Simulation summary

crystal; symmetry; system; method; remark; result
borosilicate glass with an atomic ratio B:Si = 4:15 (modeled as Si₃₀B₈O₇₂); -; one NH3 molecule, at one cell's bottleneck, in a ring of 7 Si, 1 B and 8 O atoms, centred 2.19 Å from the nearest atom of the undisturbed glass, closest contact H to O 2.04 Å; rev-vdW-DF2 on r2SCAN+rVV10 geometries; "not checked against measurements; the glass is a bond-switching model; a lower path may be missing"; "Ea for permeation (highest transition state on the easiest route through the glass vs. the free gas) 0.85 eV; activation energy for diffusion, from the most stable site to the top of the easiest path through the glass 1.88 eV"
a-InGaZnO (In:Ga:Zn = 2:3:1); -; "O atom (bonded to 1 In and 2 Ga; 3.91 Å from the defect) at interstitial H (charge +1; as a hydroxyl; nearest metals Zn at 2.3 Å, Ga at 2.6 Å, In at 2.6 Å, In at 2.7 Å and Ga at 2.9 Å)"; LAK on r2SCAN geometries; "such values missed their lab check; a learned potential made the glass"; C_Q (e²qQ/h) of ¹⁷O 5.52 MHz
4-atom magnesium cluster on the bare (110) surface of rutile TiO₂; -; no reaction with the surface; PBEsol; "the same calculation in r2SCAN+rVV10 missed its lab check; depends on the slab's thickness"; E(heaped or upright) − E(flat-lying) 0.83 eV
rock salt Al0.75Sc0.25N with As on 8.33% of the anion sites; -; fully relaxed, single Al₃₆Sc₁₂N₄₄As₄ SQS; r2SCAN; not checked against measurements; lattice parameter a 4.343 angstrom
Si vacancy with 3 added H atoms near the Si₂N₂O/Si(001) interface; -; d_int = 3.5 Å (in Si, from interface #1); r2SCAN; "one site in one model; one charge is only metastable; an unsure charge correction; the same calculation in HSE06 missed its lab check"; thermodynamic charge-state transition energy (+3/+2) from the top of the silicon valence band -0.43 eV
Cl(ads) on tetragonal MoSi₂(112) with Si termination and 14.5 F(ads) per nm² already present; -; periodic surface cell of 1.24 square nanometres; rev-vdW-DF2; "the surface itself rearranges; the layer rearranges into a higher form than its reference, and a lower one may exist; the layer has a lower arrangement that the search missed; may include a further rebuilding of the surface"; "total net Bader charge summed over the adsorbate atoms -0.65 e; adsorption-induced work function change -0.28 eV; highest-frequency harmonic mode of the adsorbate 353 cm⁻¹"
N₃Nb₄; I4/mmm; vacancy-assisted zinc migration, Nb-substitutional, in a pair with V_Nb, rich limits at Δμi = 0 or zero vacancy formation energy, whichever is reached first, without other compounds; PBEsol on r2SCAN geometries; "the same calculation in r2SCAN missed its lab check; diffusion in real samples may be far faster"; "diffusion activation energy at the equilibrium vacancy concentration under Nb-rich conditions 5.48 eV; diffusion activation energy at the equilibrium vacancy concentration under N-rich conditions 3.44 eV"
a-InGaZnO (In:Ga:Zn = 1:4:1); -; "O atom (bonded to 2 Ga and 1 Zn; 3.18 Å from the defect) at an O vacancy holding two H (charge +2; as one H on metal and a hydroxyl; the missing O was bonded to 3 Ga; nearest metals Ga at 1.5 Å, Zn at 2.9 Å, Ga at 3.0 Å, Ga at 3.0 Å and Ga at 3.0 Å)"; LAK on r2SCAN geometries; "such values missed their lab check; a learned potential made the glass; includes a lasting rearrangement of the glass"; C_Q (e²qQ/h) of ¹⁷O 4.78 MHz
bare Mo(110); -; "loss peak (mostly the umbrella of CH3 bonded to C; the lower in wavenumber of 2 such) in the infrared difference spectrum (after less before, reacting groups only, field normal to the surface, 20 cm-1 line width) of the step Et* + H* → C2H6 (earlier: C2H6 dissociates at a bond to H), 1.1 nm² cell"; r2SCAN+rVV10; "not checked against measurements; the product may have lower forms"; decrease in IR intensity per cell (single-line equivalent, matched by peak height) 3.4 km/mol
Si3H8 adsorbed on Ni/Si-terminated NiSi(111) precovered with 6.9 Cl per nm²; -; 1.16 nm² cell; r2SCAN+rVV10//rev-vdW-DF2; "the same calculation in rev-vdW-DF2 missed its lab check on clean surfaces; an adsorbed state may be short-lived"; adsorption energy E_ads (negative = bound) -0.62 eV
α-beryllium monoxide; -; V_O–F_O center, lowest-energy configuration for each charge state; r2SCAN; "its two charges lie on unlike sites or axes; not checked against measurements"; "transition level ε(1+/0) measured from the VBM 6.28 eV; pressure coefficient of the (+1/0) transition level relative to the valence band maximum 10 meV/GPa; pressure coefficient of the (+1/0) transition level relative to the conduction band, as depth below the CBM 40 meV/GPa"
first intermediate in the aqueous oxidation of the Ge-Se bond of GeH₂(OH)-SeGeH₃ (a cluster model of GeSe) by H₂O₂; -; "3 further explicit waters, etchant at 1 mol/L, multistep oxidation; at this point: with the bond whole after the oxidant has split"; B3LYP-D4/C-PCM; -; Ge–Se(leaving group) distance 2.539 angstrom